formula, space group, theory, formation energy from the elements [eV/atom]
Zn5S4Se, Imm2, PET-MAD-S 1.6 (machine-learned potential), -0.99